Simulation summary

amorphous multicomponent oxide with In, Ga and Zn cations in a mole ratio of 1:3:6, O atom (bonded to 1 Ga and 3 Zn; 3.57 Å from the defect) at an O vacancy with one H 3.6 Å away (charge -1; as H on metal; the missing O was bonded to 4 Zn; the metals nearest to the vacant site are Zn at 1.6 Å, In at 1.6 Å, Zn at 1.9 Å, Zn at 3.3 Å and Zn at 3.5 Å)
functional: r2SCAN
remark: not checked against measurements; a learned potential made the glass; metals trap two of the electrons, and in HSE06 such forms are almost never as stable as charge +1; without the cell's charged background, about 0.2 eV higher per unit of positive charge; with the core hole its sign may differ
initial-state oxygen 1s core-electron binding energy minus its mean value in the film without defects: -0.43 eV
O 1s binding energy shift in the initial-state approximation, relative to the same atom without the defect: 0.07 eV

amorphous In-Ga-O with In:Ga = 1:2, O atom (bonded to 2 In and 1 Ga; 2.41 Å from the defect) at an O vacancy (charge +2; the missing O was bonded to 2 In and 2 Ga; nearest metals In at 2.0 Å, Ga at 2.3 Å, Ga at 2.4 Å, In at 2.5 Å and In at 3.5 Å)
functional: r2SCAN
remark: not checked against measurements; a learned potential made the glass; without the cell's charged background, about 0.2 eV higher per unit of positive charge; with the core hole its sign may differ
initial-state oxygen 1s core-electron binding energy minus its mean value in the film without defects: -0.13 eV
O 1s binding energy shift in the initial-state approximation, relative to the same atom without the defect: 0.29 eV

amorphous In-Zn-O with In:Zn = 5:1, O atom (bonded to 4 In; 3.49 Å from the defect) at an O vacancy with one H 2.1 Å away (charge -1; as H on metal; the missing O was bonded to 3 In; the metals nearest to the vacant site are In at 1.7 Å, In at 1.8 Å, In at 2.2 Å, In at 3.6 Å and In at 3.9 Å)
functional: r2SCAN
remark: not checked against measurements; a learned potential made the glass; the structure isn't a minimum in HSE06; metals trap two of the electrons, and in HSE06 such forms are almost never as stable as charge +1; without the cell's charged background, about 0.2 eV higher per unit of positive charge; with the core hole its sign may differ
initial-state oxygen 1s core-electron binding energy minus its mean value in the film without defects: 0.10 eV
O 1s binding energy shift in the initial-state approximation, relative to the same atom without the defect: -0.16 eV

amorphous multicomponent oxide with In, Ga and Zn cations in a mole ratio of 3:2:1, O atom (bonded to 1 In and 2 Ga; to 2 In and 2 Ga without the defect; 2.59 Å from the defect) at interstitial H (charge -1; as a hydroxyl; nearest metals Ga at 2.3 Å, Ga at 2.5 Å, In at 2.6 Å, In at 3.1 Å and In at 3.2 Å)
functional: r2SCAN
remark: not checked against measurements; a learned potential made the glass; metals trap two of the electrons, and in HSE06 such forms are almost never as stable as charge +1; includes a lasting rearrangement of the glass; without the cell's charged background, about 0.2 eV higher per unit of positive charge; with the core hole its sign may differ
initial-state oxygen 1s core-electron binding energy minus its mean value in the film without defects: -0.86 eV
O 1s binding energy shift in the initial-state approximation, relative to the same atom without the defect: -1.39 eV

InGaZnO4 with an amorphous structure, O atom (bonded to 1 Ga and 2 Zn; 3.11 Å from the defect) at interstitial H (charge -1; as H on metal; nearest metals Ga at 1.7 Å, Zn at 1.7 Å, Zn at 2.7 Å, Ga at 3.3 Å and Ga at 3.3 Å)
functional: r2SCAN
remark: not checked against measurements; a learned potential made the glass; usually not the lowest form at this charge; includes a lasting rearrangement of the glass; without the cell's charged background, about 0.2 eV higher per unit of positive charge; with the core hole its sign may differ
initial-state oxygen 1s core-electron binding energy minus its mean value in the film without defects: 0.04 eV
O 1s binding energy shift in the initial-state approximation, relative to the same atom without the defect: -0.10 eV

amorphous multicomponent oxide with In, Ga and Zn cations in a mole ratio of 2:1:3, O atom (bonded to 1 In and 3 Zn; to 4 Zn without the defect; 3.55 Å from the defect) at an O vacancy (charge +2; the missing O was bonded to 1 Ga and 2 Zn; nearest metals Zn at 2.0 Å, Ga at 2.4 Å, Zn at 2.7 Å, Zn at 2.8 Å and Ga at 3.3 Å)
functional: r2SCAN
remark: not checked against measurements; a learned potential made the glass; includes a lasting rearrangement of the glass; without the cell's charged background, about 0.2 eV higher per unit of positive charge; with the core hole its sign may differ
initial-state oxygen 1s core-electron binding energy minus its mean value in the film without defects: 0.04 eV
O 1s binding energy shift in the initial-state approximation, relative to the same atom without the defect: 0.29 eV

amorphous multicomponent oxide with In, Ga and Zn cations in a mole ratio of 3:1:1, O atom (bonded to 2 In, 1 Ga and 1 Zn; 3.67 Å from the defect) at an O vacancy with one H 2.9 Å away (charge -1; as H on metal; the missing O was bonded to 2 In, 1 Ga and 1 Zn; the metals nearest to the vacant site are In at 1.4 Å, Ga at 1.7 Å, In at 2.5 Å, Zn at 2.5 Å and In at 3.6 Å)
functional: r2SCAN
remark: not checked against measurements; a learned potential made the glass; metals trap two of the electrons, and in HSE06 such forms are almost never as stable as charge +1; without the cell's charged background, about 0.2 eV higher per unit of positive charge; with the core hole its sign may differ
initial-state oxygen 1s core-electron binding energy minus its mean value in the film without defects: 0.28 eV
O 1s binding energy shift in the initial-state approximation, relative to the same atom without the defect: 0.06 eV

amorphous Ga-Zn-O with Ga:Zn = 5:1, O atom (bonded to 3 Ga; 3.04 Å from the defect) at an O vacancy holding one H (charge -1; as H on metal; the missing O was bonded to 3 Ga and 1 Zn; nearest metals Ga at 1.6 Å, Ga at 1.7 Å, Ga at 2.3 Å, Zn at 2.6 Å and Ga at 3.4 Å)
functional: r2SCAN
remark: not checked against measurements; a learned potential made the glass; metals trap two of the electrons; without the cell's charged background, about 0.2 eV higher per unit of positive charge; with the core hole its sign may differ
initial-state oxygen 1s core-electron binding energy minus its mean value in the film without defects: -0.13 eV
O 1s binding energy shift in the initial-state approximation, relative to the same atom without the defect: -0.32 eV

amorphous In-Ga-O with In:Ga = 2:1, O atom (bonded to 3 In and 1 Ga; 3.63 Å from the defect) at an O vacancy holding two H (charge 0; as two H on metals; the missing O was bonded to 1 In and 2 Ga; nearest metals Ga at 1.9 Å, Ga at 2.0 Å, In at 2.5 Å, In at 3.1 Å and In at 3.3 Å)
functional: r2SCAN
remark: not checked against measurements; a learned potential made the glass; with the core hole its sign may differ
initial-state oxygen 1s core-electron binding energy minus its mean value in the film without defects: -0.50 eV
O 1s binding energy shift in the initial-state approximation, relative to the same atom without the defect: -0.08 eV

amorphous In-Ga oxide (In:Ga = 1:5), O atom (bonded to 1 In and 2 Ga; 3.92 Å from the defect) at an O vacancy (charge 0; the missing O was bonded to 3 Ga; nearest metals Ga at 1.9 Å, Ga at 2.2 Å, Ga at 2.4 Å, Ga at 2.6 Å and Ga at 3.9 Å)
functional: r2SCAN
remark: not checked against measurements; a learned potential made the glass; with the core hole its sign may differ
initial-state oxygen 1s core-electron binding energy minus its mean value in the film without defects: -0.26 eV
O 1s binding energy shift in the initial-state approximation, relative to the same atom without the defect: 0.31 eV

amorphous In-Zn oxide (In:Zn = 1:1), O atom (bonded to 1 In and 3 Zn; 3.33 Å from the defect) at an O vacancy (charge 0; the missing O was bonded to 1 In and 2 Zn; nearest metals Zn at 1.4 Å, Zn at 1.7 Å, In at 1.9 Å, Zn at 3.4 Å and Zn at 3.5 Å)
functional: r2SCAN
remark: not checked against measurements; a learned potential made the glass; with the core hole its sign may differ
initial-state oxygen 1s core-electron binding energy minus its mean value in the film without defects: 0.11 eV
O 1s binding energy shift in the initial-state approximation, relative to the same atom without the defect: 0.04 eV

amorphous In-Ga-Zn oxide (In:Ga:Zn = 1:4:1), O atom (bonded to 3 Ga and 1 Zn; 2.94 Å from the defect) at an O vacancy holding one H (charge +1; as H on metal; the missing O was bonded to 1 In and 3 Ga; nearest metals Ga at 1.9 Å, Ga at 2.1 Å, Ga at 2.5 Å, In at 2.5 Å and Ga at 3.2 Å)
functional: r2SCAN
remark: not checked against measurements; a learned potential made the glass; without the cell's charged background, about 0.2 eV higher per unit of positive charge; with the core hole its sign may differ
initial-state oxygen 1s core-electron binding energy minus its mean value in the film without defects: 0.33 eV
O 1s binding energy shift in the initial-state approximation, relative to the same atom without the defect: -0.03 eV

amorphous In-Ga-Zn oxide (In:Ga:Zn = 3:1:2), O atom (bonded to 1 In, 1 Ga and 2 Zn; 2.67 Å from the defect) at interstitial H (charge -1; as H on metal; nearest metals In at 1.8 Å, Zn at 2.0 Å, Ga at 2.7 Å, In at 2.8 Å and Zn at 2.9 Å)
functional: r2SCAN
remark: not checked against measurements; a learned potential made the glass; usually not the lowest form at this charge; includes a lasting rearrangement of the glass; without the cell's charged background, about 0.2 eV higher per unit of positive charge; with the core hole its sign may differ
initial-state oxygen 1s core-electron binding energy minus its mean value in the film without defects: 0.25 eV
O 1s binding energy shift in the initial-state approximation, relative to the same atom without the defect: 0.03 eV

amorphous multicomponent oxide with In, Ga and Zn cations in a mole ratio of 2:3:1, O atom (bonded to 1 In and 2 Ga; 3.22 Å from the defect) at an O vacancy with one H 2.1 Å away (charge -1; as H on metal; the missing O was bonded to 1 In and 2 Ga; the metals nearest to the vacant site are Ga at 1.6 Å, Ga at 1.6 Å, In at 2.3 Å, Ga at 3.5 Å and Ga at 3.8 Å)
functional: r2SCAN
remark: not checked against measurements; a learned potential made the glass; metals trap two of the electrons, and in HSE06 such forms are almost never as stable as charge +1; without the cell's charged background, about 0.2 eV higher per unit of positive charge; with the core hole its sign may differ
initial-state oxygen 1s core-electron binding energy minus its mean value in the film without defects: 0.23 eV
O 1s binding energy shift in the initial-state approximation, relative to the same atom without the defect: -0.14 eV

amorphous In-Zn-O with In:Zn = 1:5, O atom (bonded to 3 In and 1 Zn; 3.78 Å from the defect) at interstitial H (charge +1; as a hydroxyl; nearest metals Zn at 2.4 Å, Zn at 2.5 Å, Zn at 2.5 Å, Zn at 2.6 Å and Zn at 2.6 Å)
functional: r2SCAN
remark: not checked against measurements; a learned potential made the glass; includes a lasting rearrangement of the glass; without the cell's charged background, about 0.2 eV higher per unit of positive charge; with the core hole its sign may differ
initial-state oxygen 1s core-electron binding energy minus its mean value in the film without defects: 0.34 eV
O 1s binding energy shift in the initial-state approximation, relative to the same atom without the defect: -0.13 eV

amorphous Ga-Zn-O with Ga:Zn = 1:2, O atom (bonded to 4 Zn; 3.95 Å from the defect) at an O vacancy (charge 0; the missing O was bonded to 1 Ga and 3 Zn; nearest metals Ga at 1.4 Å, Zn at 2.0 Å, Zn at 2.4 Å, Zn at 2.5 Å and Ga at 3.4 Å)
functional: r2SCAN
remark: not checked against measurements; a learned potential made the glass; includes a lasting rearrangement of the glass; with the core hole its sign may differ
initial-state oxygen 1s core-electron binding energy minus its mean value in the film without defects: -0.47 eV
O 1s binding energy shift in the initial-state approximation, relative to the same atom without the defect: -0.33 eV